Simulation summary

Ta-Pt compound Ta4Pt (I4/m, #87), Ta_Pt[0], 25-site supercell
functional: r2SCAN meta-GGA
average displacement of first-nearest-neighbor atoms away from the defect site: -0.016 Å
greatest distance moved by any host atom: 0.131 Å

Mg-Y-Ag compound MgY3Ag4 (P4/mmm, #123), v_Y[0] (site 1 of 3), 32-site supercell
functional: r2SCAN meta-GGA
average displacement of first-nearest-neighbor atoms away from the defect site: 0.097 Å
greatest distance moved by any host atom: 0.134 Å

Hf8Ga2C3N3 (P-3m1), neutral Ga-on-C antisite (site 1 of 2), 48-atom cell
functional: r2SCAN meta-GGA
average displacement of first-nearest-neighbor atoms away from the defect site: 0.197 Å
greatest distance moved by any host atom: 0.198 Å

LaSe2 (C2/m), neutral La vacancy, 24-atom cell
functional: r2SCAN meta-GGA
average displacement of first-nearest-neighbor atoms away from the defect site: -0.018 Å
greatest distance moved by any host atom: 0.161 Å

titanium niobium nickel germanide Ti4NbNi3Ge4 (Pm, #6), v_Ni[0] (3-fold site), 24-site supercell
functional: r2SCAN meta-GGA
average displacement of first-nearest-neighbor atoms away from the defect site: 0.000 Å
greatest distance moved by any host atom: 0.101 Å

InAlB2N4 (Pmm2, #25), v_Al[0], 32-site supercell
functional: r2SCAN meta-GGA
average displacement of first-nearest-neighbor atoms away from the defect site: -0.056 Å
greatest distance moved by any host atom: 0.533 Å

In4Al3P4As3 (P1), neutral P-on-Al antisite (next to 4 P), 28-atom cell
functional: HSE06 hybrid DFT
average displacement of first-nearest-neighbor atoms away from the defect site: 0.037 Å
greatest distance moved by any host atom: 0.425 Å

Mo-Ir-Co compound MoIr2Co (Cmcm, #63), Ir_Mo[0], 32-site supercell
functional: r2SCAN meta-GGA
average displacement of first-nearest-neighbor atoms away from the defect site: -0.004 Å
greatest distance moved by any host atom: 0.035 Å

Al7As3Sb4 (R3m), neutral Sb-on-As antisite (site 2 of 3), 42-atom cell
functional: r2SCAN meta-GGA
average displacement of first-nearest-neighbor atoms away from the defect site: 0.138 Å
greatest distance moved by any host atom: 0.141 Å

Fe-Rh-Co compound FeRh4Co (Pmmm, #47), v_Rh[0] (next to 4 Co and 8 Rh), 48-site supercell
functional: r2SCAN meta-GGA
average displacement of first-nearest-neighbor atoms away from the defect site: -0.032 Å
greatest distance moved by any host atom: 0.052 Å

Zn4SSe3 (I-42m), neutral Se vacancy (site 1 of 2), 32-atom cell
functional: r2SCAN meta-GGA
average displacement of first-nearest-neighbor atoms away from the defect site: -0.148 Å
greatest distance moved by any host atom: 0.755 Å

Co-Pt-Ni compound Co2PtNi (P4/mmm, #123), v_Co[0], 32-site supercell
functional: r2SCAN meta-GGA
average displacement of first-nearest-neighbor atoms away from the defect site: -0.002 Å
greatest distance moved by any host atom: 0.044 Å

Hf3ZrS5Se3 (P3m1), neutral S-on-Se antisite (site 3 of 3), 36-atom cell
functional: r2SCAN+D3(BJ)
average displacement of first-nearest-neighbor atoms away from the defect site: -0.033 Å
greatest distance moved by any host atom: 0.035 Å

scandium ruthenium germanide Sc6Ru5Ge (Immm, #71), Ge_Ru[0] (site 3 of 3), 24-site supercell
functional: r2SCAN meta-GGA
remark: doubtful: the result may have an error that comes from the set-up or the analysis
average displacement of first-nearest-neighbor atoms away from the defect site: 0.034 Å

Mg-Sc-Ru-Ga compound MgSc4RuGa2 (R-3m, #166), v_Sc[0] (14-fold site), 32-site supercell
functional: r2SCAN meta-GGA
average displacement of first-nearest-neighbor atoms away from the defect site: -0.029 Å
greatest distance moved by any host atom: 0.283 Å

Zr-Ag-In compound Zr5AgIn3 (P63/mcm, #193), In_Ag[0], 36-site supercell
functional: r2SCAN meta-GGA
average displacement of first-nearest-neighbor atoms away from the defect site: 0.015 Å
greatest distance moved by any host atom: 0.094 Å

tantalum manganese sulfide TaMn2S6 (C2/m, #12), v_S[0] (next to 3 Mn), 27-site supercell
functional: r2SCAN+rVV10
average displacement of first-nearest-neighbor atoms away from the defect site: 0.133 Å
greatest distance moved by any host atom: 0.149 Å

Sn4PtS2Se8 (P3m1, #156), v_Se[0] (site 7 of 8), 45-site supercell
functional: r2SCAN+rVV10
average displacement of first-nearest-neighbor atoms away from the defect site: 0.050 Å
greatest distance moved by any host atom: 0.574 Å

Ti-Ta-Ru-Al compound TiTaRuAl5 (P4/mmm, #123), Ta_Al[0] (next to 8 Al and 4 Ta), 32-site supercell
functional: r2SCAN meta-GGA
average displacement of first-nearest-neighbor atoms away from the defect site: 0.024 Å
greatest distance moved by any host atom: 0.076 Å

strontium platinum palladium silicide Sr2PtPd3Si4 (C222, #21), v_Pd[0] (4-fold site), 30-site supercell
functional: r2SCAN meta-GGA
average displacement of first-nearest-neighbor atoms away from the defect site: -0.031 Å
greatest distance moved by any host atom: 0.123 Å

Mn-Co-Sn compound MnCo2Sn (P4/mmm, #123), Co_Sn[0], 32-site supercell
functional: r2SCAN meta-GGA
average displacement of first-nearest-neighbor atoms away from the defect site: -0.065 Å
greatest distance moved by any host atom: 0.112 Å

Ca-Pd-Ag compound Ca4PdAg (P4/mmm, #123), Ag_Pd[0], 24-site supercell
functional: r2SCAN meta-GGA
average displacement of first-nearest-neighbor atoms away from the defect site: 0.085 Å
greatest distance moved by any host atom: 0.086 Å

Ru3CoNi2Al6 (I4/mmm), neutral Co-on-Ru antisite (site 2 of 2), 24-atom cell
functional: r2SCAN meta-GGA
average displacement of first-nearest-neighbor atoms away from the defect site: -0.027 Å
greatest distance moved by any host atom: 0.028 Å

V-Mo-Au compound V2MoAu (P4/mmm, #123), neutral vanadium-on-Mo antisite defect, 32-site supercell
functional: r2SCAN meta-GGA
average displacement of first-nearest-neighbor atoms away from the defect site: -0.027 Å
greatest distance moved by any host atom: 0.028 Å